Computed values

| compound | space group | functional | heat of formation [eV atom⁻¹] |
|---|---|---|---|
| ScRhNiIn | F4̄3m, no. 216 | DFT (r2SCAN) | -0.6 |